Computed values

single gas-phase pair of neutral Be and Se atoms, lowest-energy state found, zero impact parameter, as a function of c.m. collision energy / scalar-relativistic Hartree-Fock (remark: not checked against measurements) / distance of closest approach (at 1000 eV): 0.3192 Å / distance of closest approach (at 3000 eV): 0.1903 Å
short-circuited Pt(001)/PbTiO3(001)/Pt(001) capacitor with a tetragonal P4mm film, 17 cation planes thick, ending in PbO, fcc Pt strained to fit the film, abrupt single-domain model, with Ca in place of all the outermost cations at its top interface, polarized toward the top interface / r2SCAN+rVV10 (remark: not checked against measurements) / out-of-plane strain in the film's middle (relative to the bulk at the same in-plane lattice): -3.5 % / mean out-of-plane polar cation-anion offset in the bulk: 0.41 Å